gaseous Ca(OH)2 (name: dihydroxocalcium) was studied in ωB97X-D3(BJ), where its Ca-O distance (center to ligand) equals 2.040 Å and its O-Ca-O angle equals 179 degrees.
Within r2SCAN+rVV10, the etch step F2(g) → F (on a further Si and a further Si) + F (on a further Si), with the surface's Si-Si parted (the first reaction of F2 near the Si-Si back bond of (*Si)SiF3; once the site has reacted with 2 F2; Ge in place of one of the site's Si neighbours) on Si(100)-(2×1), with one F on each dimer atom (1.18 nm² cell) (remark: this method missed its lab check on barriers; another bond may react more easily; the saddle may be that of another motion) is found to have an activation barrier (from the adsorbed state) of 0.03 eV, a transition-state energy (relative to the separated reactants) of -0.13 eV and an overall barrier (largest rise from any state to a later one) of 0.03 eV.
P_Ti defect at a depth of 4.6 Å in Si/Ti-terminated C54-TiSi2(131) (axes chosen so that a < b < c) was studied in RPBE on rescaled rev-vdW-DF2 geometries (remark: the same calculation in rev-vdW-DF2 missed its lab check on pure metals), where its substitution energy (P taken from gaseous PH3 minus 3/2 H2, Ti returned to solid Ti) equals 3.73 eV.
Within ωB97M-V/SMD//B3LYP-D4, Si–N bond rupture upon NH3 attack on the silicon nitride model compound SiF3-NHSiH3 in aqueous media (extra explicit waters: 3, etchant: 1 M, mechanism: associative) (remark: this method missed its lab check; no saddle was found, so a constrained structure stands in for it) is found to have an electronic energy of the first transition state relative to the separated reactants (Si-O forms and H transfer) of -24.1 kJ/mol.
Within HSE06 hybrid DFT, a regular Al-O bond near the interface of Al2O3 on Al0.25Ga0.75N(0001) (1.6 Å into the amorphous Al2O3 from interface 1, the Ga face, (0001), of Al0.25Ga0.75N against Al2O3, total charge 0, reaction: among the atoms of Al-O + HF, a step that breaks O-Al, Al-F, O-H and Al-F and forms O-H, O-Al, Al-F and Al-F) (remark: one path at one site in one model; a more direct path may be much lower; not checked against measurements) is found to have an energy of the transition state relative to the neutral site alone and HF in the gas of 1.60 eV.
Within r2SCAN meta-GGA, an In atom (bonded to 4 O; 3.75 Å from the defect) at interstitial H (charge -1; as H on metal; nearest metals Zn at 1.7 Å, Zn at 1.8 Å, In at 2.1 Å, Zn at 3.1 Å and Zn at 3.7 Å) in indium zinc oxide (amorphous, 1 In per 2 Zn) (remark: not checked against measurements; a learned potential made the glass; usually not the lowest form at this charge; without the cell's charged background, about 0.2 eV higher per unit of positive charge; with the core hole its sign may differ) is found to have an initial-state In 1s binding-energy shift (relative to its element's mean in the defect-free film) of 0.03 eV and an initial-state In 1s binding-energy shift (relative to the same atom without the defect) of -0.16 eV.
the gas-phase formation of SiH3SiH2I and SiH3I from SiH2I2 and Si2H6 by silylation was studied in transition-state theory with Eckart tunneling on ωB97M-V//ωB97X-D3(BJ) (remark: not checked against measurements), where its log10 of the rate constant in cm³ molecule⁻¹ s⁻¹ (100 °C, high-pressure limit) equals -45.4, its log10 of the rate constant in cm³ molecule⁻¹ s⁻¹ (200 °C, high-pressure limit) equals -38.8, its log10 of the rate constant in cm³ molecule⁻¹ s⁻¹ (300 °C, high-pressure limit) equals -34.5 and its log10 of the rate constant in cm³ molecule⁻¹ s⁻¹ (400 °C, high-pressure limit) equals -31.5.
the dissociation of adsorbed Mo(PF3) into adsorbed Mo and adsorbed PF3 on the Si-terminated (112) surface of tetragonal MoSi2 was studied in harmonic transition-state theory on r2SCAN+rVV10//rev-vdW-DF2 (remark: the same calculation in rev-vdW-DF2 missed its lab check on barriers), where its log10 of the forward rate constant in s⁻¹ (200 °C) equals -3.1, its log10 of the forward rate constant in s⁻¹ (300 °C) equals -0.1, its log10 of the forward rate constant in s⁻¹ (400 °C) equals 2.0 and its log10 of the backward rate constant in s⁻¹ (300 °C, per site at unit coverages) equals 11.7.
the gas-phase reaction AlF3 + H2O → AlF2(OH) + HF was studied in transition-state theory on PBE0-D3(BJ) (remark: not checked against measurements; the saddle lies below the separated products; the barrier from the reactants' complex may be much higher), where its log10 of the rate per molecule in s⁻¹ under 100 Pa of the co-reactant (200 °C) equals 2.4, its log10 of the rate per molecule in s⁻¹ under 100 Pa of the co-reactant (300 °C) equals 2.6 and its log10 of the rate per molecule in s⁻¹ under 100 Pa of the co-reactant (400 °C) equals 2.8.
Within PBE0-D3(BJ)//ωB97X-D3(BJ), the gas-phase dissociation InMe(OMe) → In(OMe) + CH3 (remark: not checked against measurements) is found to have a bond dissociation energy at 0 K of 0.68 eV.
Within transition-state theory on ωB97M-V//r2SCAN+rVV10, the reaction Ru(tmm)(CO)3 → Ru(tmm)(CO)2* + CO (Ru(tmm)(CO)3 = tricarbonyl(trimethylenemethane)ruthenium) at a full inhibitor layer of butanoic acid (bound by nPrCOOH + OH* → C4H7O2* + H2O; 3.4 per nm²), less one molecule per cell, on amorphous SiO2 with 4.1 OH per 100 Å² of surface (1.45 nm² slab cell, gas phase at 10 Pa) (remark: not checked against measurements; an unconfirmed saddle; one patch of a glass that a learned potential made; the slab has a lower form; with estimated vibrations) is found to have a log10 of the rate constant of the reaction from the adsorbed state in s⁻¹ (250 °C) of -2.3.
Within HISS, nitrogen incorporated in place of oxygen in the amorphous Ga2O3 network (on a fourfold-coordinated O site with Ga neighbors at 1.86, 1.94, 2.05 and 2.08 Å in the defect-free host) (remark: a learned potential made the glass; not checked against measurements, and a related check on crystals missed; a single hole may be bound too weakly; one site in one model) is found to have an effective correlation energy U of -0.36 eV.
Gallium replacing molybdenum at the pure edge (1/2)⟨111⟩ dislocation in molybdenum (Im-3m) (1/2⟨111⟩(110) slip system, dislocation line along ⟨112⟩, one defect every 7.7 Å along the dislocation) was studied in DFT (PBEsol), where its distance from Ga to its nearest atom (at the core) equals 2.49 Å, its Löwdin charge of Ga (at the core) equals -0.85 e, its distance of its best site from the core's centre equals 0.7 Å and its excess Voronoi volume of its best site in the clean core equals -3.3 %.
Within r2SCAN meta-GGA, the V_Si–F complex in cobalt monosilicide (P213) (remark: not checked against measurements) is found to have a log10 of the vacancies per host atom needed to trap half of the F (100 °C) of -46.8, a log10 of the vacancies per host atom needed to trap half of the F (400 °C) of -26.2 and a log10 of the vacancies per host atom needed to trap half of the F (800 °C) of -16.7.
gaseous GaH2(NiPr2) (name: (diisopropylamido)dihydridogallium) was studied in ωB97M-V without VV10//ωB97X-D3(BJ), where its dipole moment equals 0.98 D.
Within HISS, interstitial O in non-crystalline InGaZnO4 (at a site where it rests at charge 0 as a peroxide ion, with O bonded to Zn at 2.05 Å, Ga at 2.07 Å, and O bonded to Ga at 1.95 Å, Zn at 2.10 Å, In at 2.28 Å) (remark: a learned potential made the glass; not checked against measurements, and a related check on crystals missed; a single hole may be bound too weakly; one site in one model) is found to have an effective correlation energy U of 0.03 eV.